DFT results

Cleavage along a (111) plane doped with Sc at Ir sites in Ir [#225] (3.91 Sc per nm² or 1 per 4 primitive cells of the plane, neutral cell, cut between atomic planes 2.22 Å apart, with Sc on the relaxed surface after cleaving) was studied in r2SCAN meta-GGA, where its workfunction (of the face with Sc) equals 4.6 eV.

Within r2SCAN meta-GGA, cleavage through a sheet of Se on Si sites in the (111) plane of CoSi2 [Fm-3m] (fluorite-type structure, 2.05 Se per nm² or 1 per 4 primitive cells of the plane, neutral cell, cut between atomic planes 1.53 Å apart, with Si outermost on both sides, with Se on the relaxed surface after cleaving) is found to have a workfunction (of the face with Se) of 4.9 eV.

AlIr (111) [#221] (15.5 Å slab, relaxed in the 1×1 cell, cut between atomic planes 0.86 Å apart, with Al outermost on one side and Ir on the other) was studied in r2SCAN meta-GGA (remark: r2SCAN probably overstates the clean faces' magnetism), where its workfunction (on the side cut with Al outermost) equals 4.8 eV and its workfunction (on the side cut with Ir outermost) equals 4.8 eV.

Within r²SCAN+rVV10 on rescaled PBEsol geometries, Co (223) [#225] (unreconstructed, vicinal to (111)) (remark: not checked against measurements) is found to have a workfunction of 4.9 eV. Measurements on Co (fcc, Fm-3m) find a work function of 5 eV.

Within r2SCAN meta-GGA, cleavage along a (100) plane doped with Cr at Ti sites in NTi [#225] (2.79 Cr per nm² or 1 per 4 primitive cells of the plane, neutral cell, cut between atomic planes 2.12 Å apart, with Ti and N outermost on both sides, with Cr on the relaxed surface after cleaving) is found to have a workfunction (of the face with Cr) of 3.2 eV.